Computed values

amorphous InGaZnO4, Ga atom (bonded to 4 O; 2.70 Å from the defect) at an O vacancy (charge +2; the missing O was bonded to 1 In, 1 Ga and 1 Zn; nearest metals Zn at 2.3 Å, In at 2.6 Å, Ga at 2.7 Å, Zn at 3.2 Å and In at 3.4 Å) by LAK on r2SCAN geometries (remark: such values missed their lab check; a learned potential made the glass) => NQCC C_Q for Ga-71 15.3 MHz